Calculated properties

[r2SCAN] B19 IrW, (001) face, Ir-terminated, with W beneath: work function = 5.11 eV
[r2SCAN] Ti2In2N (R-3m), (10-11) surface, ending in half a plane of N over Ti: work function = 4.15 eV
[r2SCAN] tetragonal Mo3Nb2Ta (P4/mmm, #123), (100) face, terminated by half a layer of Mo, with TaNb2 beneath: work function = 3.81 eV
[r2SCAN] tetragonal Mo5W4 (I4/mmm, #139), (310) face, W2Mo-terminated, with 3 Mo beneath: work function = 3.96 eV
[r2SCAN+rVV10] monoclinic Cu3O2AsF6 (C2/m, #12), (100) face, O-terminated, with 2 Cu beneath: work function = 5.76 eV
[r2SCAN] L21 GaMnIr2, (111) face, Ir-terminated, with Mn beneath: work function = 5.00 eV
[r2SCAN] U2Co2In (P4/mbm), (110) surface, ending in U over Co: work function = 3.11 eV
[r2SCAN] rhombohedral Ni3Co (R-3m, #166), (10-11) face, Ni-terminated, with Ni and Co beneath: work function = 4.66 eV
[r2SCAN] HoGa2 (P6/mmm), (0001) surface, ending in Ho over 2 Ga: work function = 3.60 eV
[r2SCAN] hexagonal Cu6LaCa2 (P6/mmm, #191), (11-21) face, terminated by 3 Cu, with Ca2La beneath: work function = 3.27 eV
[r2SCAN] tetragonal Ni4HfP2 (P42/mnm, #136), (110) face, terminated by 2 Ni, with 2 Ni and P beneath: work function = 4.41 eV
[r2SCAN] open-framework Si (Si24) (Cmcm), (010) surface, ending in Si over Si: work function = 4.81 eV [observed: Si (phase not stated): work function 4.85 eV (clean surface in vacuum)]